Computed values

Within r²SCAN+SOC, triclinic Ta₃W₂Mo₂ [#2] is found to have a density of states N(E) averaged over approximately E_F ± 0.2 eV of 0.598 states/eV per atom.
tetragonal Zr₂Ti₄TaMoGe₄ [#107] was studied in r2SCAN meta-GGA, where its volume equals 16.9 A^3/atom.